Calculated properties

1. MgBeZn2O4 [I-42m]: DFT (r2SCAN) atomic volume 10.4 Å3/atom
2. Cs<sub>2</sub>SnIClBr<sub>2</sub> [Pm]: PET-OMat-S (machine-learned potential) atomic volume 49.4 Å3/atom
3. AuCuBi<sub>2</sub>O<sub>2</sub>Se<sub>2</sub> [P-4m2]: LAK atomic volume 19.4 Å3/atom
4. Zn<sub>2</sub>SnGeAsSb<sub>3</sub> [P1], pressure: 1.5 GPa: DFT-PBEsol atomic volume 27.3 Å3/atom
5. Mg<sub>2</sub>Ga<sub>2</sub>O<sub>5</sub> [P6<sub>3</sub>/mmc]: DFT (r2SCAN) atomic volume 10.9 Å3/atom
6. Mg<sub>3</sub>NbAu<sub>4</sub> [P4/mmm]: HISS atomic volume 17.5 Å3/atom
7. C<sub>6</sub>H<sub>4</sub>INO [P2<sub>1</sub>]: r²SCAN+D3(BJ) atomic volume 12.7 Å3/atom
8. CoInNi4 [Pm]: PET-OMat-S (machine-learned potential) atomic volume 12.4 Å3/atom